Simulation summary

With HSE06, we obtain for a Ta$_\text{Ga}$ center in ordered Ga$_{0.75}$Al$_{0.25}$P in P$\bar{4}$3m, #215 (ordered alloy) a nearest-neighbour Ta–P distance, charge state -1 of 2.43 angstrom and a displacement of Ta from the lattice site in charge state -1 of 0.10 angstrom.